First-principles data

a-In–Ga–Zn–O with cation ratio In:Ga:Zn = 1:4:1, Ga atom (bonded to 4 O; 3.08 Å from the defect) at an O vacancy holding one H (charge +1; as H on metal; the missing O was bonded to 1 In and 2 Ga; nearest metals Ga at 2.0 Å, In at 2.1 Å, Ga at 2.2 Å, Ga at 3.1 Å and In at 3.6 Å) | LAK on r2SCAN geometries (remark: such values missed their lab check; a learned potential made the glass) | quadrupole coupling C_Q of ⁷¹Ga 21.6 MHz